HSE06 run on K2AgPdF5 (P4/mmm) finished: computed band gap = 1.72 eV
HSEsol run on KNaSnSb2 (I-4m2) finished: computed band gap = 0.00 eV
HSE06 run on LaBiTe (Pnma) finished: computed band gap = 0.48 eV
r2SCAN run on Sr2MgCoO6 (Fm-3m) finished: computed band gap = 0.00 eV